Calculated properties

| compound | symmetry | system | method | remark | theoretical band gap [eV] | experiment |
|---|---|---|---|---|---|---|
| B2NAs | Pmm2, #25 | - | rev-vdW-DF2 | - | 0.6 | - |
| Sb2FeGaO6 | R3, #146 | - | GGA-PBE | - | 0.9 | - |
| Cs2InAlCl6 | Fm-3m | - | LDA | - | 2.4 | - |
| Hf2NO | R-3m, #166 | - | TPSS | - | 0.0 | - |
| TiSi3O8 | P-4m2 | +2% uniaxial strain along [001], other dimensions held | GGA-PBEsol | - | 4.1 | - |
| In2GaSe3 | - | sheet, -0.5% uniaxial strain along a shortest lattice vector | HSE06@PBE | - | 2.4 | - |
| SnTiSe4 | I-4m2, #119 | - | GW (G₀W₀@PBE) | doubtful: the step to a band edge, which was taken from another method's bands, may not hold here | 0.6 | - |
| trinickel aluminide (Ni3Al) | Pm-3m, #221 | at the lattice parameters of Ni3Sb | r²SCAN | - | 0.0 | unstrained Ni3Al (Cu3Au type, Pm-3m): band gap = 0 eV (a metal, no gap) |